First-principles data

## PtRhCo4Ni2Al8 (space group #139)
GGA-PBE results
cell volume per atom: 12 Å3/atom